Computed values

Crystal; Symmetry; System; Method; Remark; Substitution energy [eV]
MgCrPd6; Pmmm; Cu substituting for Cr, 1 in 4; BEEF-vdW; doubtful: it includes the strain energy of another functional's geometry; 1.7